First-principles data

Formula & Space group & Functional & Average volume per atom [A^3/atom] \\
\hline
Ba3Ca3GaBiO2 & P-4m2, No. 115 & DFT-r2SCAN & 27.1 \\